First-principles data

r²SCAN gives YPt2Zn4 (P4_2/mnm) an average QTAIM charge of Y of 1.85 e, an average QTAIM charge of Pt of -1.48 e and an average QTAIM charge of Zn of 0.28 e.